Simulation summary

| formula | symmetry | case | functional | remark | result |
|---|---|---|---|---|---|
| Tm4MgC2S2Br2 | P-3m1 | - | r2SCAN+rVV10 | 4f moments left out | total magnetic moment per atom 0.00 μ_B/atom |
| cubic HfNi2Cd3 | Fd-3m | - | r²SCAN | - | bulk modulus B 107 GPa |
| monoclinic Sr2HfZrO6 | P2_1/c | V_O^0 defect | HSE | - | net magnetic moment of the vacancy supercell relative to the pristine supercell 0.00 Bohr magnetons |
| Pd4Pt3In | C2/m | - | r²SCAN | - | ΔEf -0.24 eV per atom |